DFT results

r2SCAN predicts that arsenopyrite-type RuSbS has a volume per atom of 18.5 Å^3/atom.

r²SCAN+rVV10 gives orthorhombic K₂P₂S₆ (space group Immm) a theoretical density of 2.19 g cm⁻³, an energy above the convex hull of competing phases of -46 meV atom⁻¹ and a cohesive energy (E_coh) of 3.54 eV per atom.

r2SCAN predicts that tetragonal La₂V₂O₃Se₂ (space group I4/mmm) has a max. atomic moment of 1.94 μ_B, a net magnetization of 0.00 T and an energy change from FM to the most stable non-FM ordering of -369 meV per magnetic atom.

PBEsol+DMFT at 600 K predicts that trigonal Hg₂MnBr₆ (space group P3̄1m) has a magnetic-ion contribution to the states at the poorer edge of that gap of 2 %.

r2SCAN gives tetragonal Rb₂MnBr₄ (space group I4/mmm) a magnetization μ_0M (r2SCAN) of 0.00 T.

the learned potential PET-MAD, at its own relaxed structure and not DFT's gives hexagonal Hf₅Au₃B (space group P6₃/mcm) an equilibrium volume predicted by a machine-learned interatomic potential of 18.27 Å^3/atom, a MLFF-predicted E_form after MLFF relaxation of -0.585 eV per atom and a formation energy with respect to competing phases, with relaxations and energies from the same ML interatomic potential of 6 meV atom⁻¹.

r2SCAN predicts that Li4Mg4Ge3 (space group P-3m1) has a computed energy band gap of 0.00 eV.

r2SCAN predicts that monoclinic Li₂IrO₄ (space group P2/c) has a net magnetic moment μ of 0.00 μB per atom.

r2SCAN gives hexagonal LuTaW₂B₈ (space group P6/mmm) a volume per atom of 9.3 Å^3/atom.

HSE06 gives tetragonal BeAl₂SiAs₄ (space group I4̄2m) a computed energy band gap of 1.79 eV.

r²SCANh predicts that monoclinic RbIn₅S₈ (space group C2/m) has a volume per atom of 24.0 Å^3/atom.

r²SCAN+U gives orthorhombic KWF₆ (space group Imm2) (remark: the magnetic order is undecided) a net magnetic moment μ of 0.12 μB per atom.